{"formula": "SiHF3 adsorbed on Si-terminated IrSi(011) (axes b < a < c)", "xc": "rev-vdW-DF2", "intra-adsorbate F–Si bond length [angstrom]": 1.59, "intra-adsorbate Si–H bond length [angstrom]": 1.47}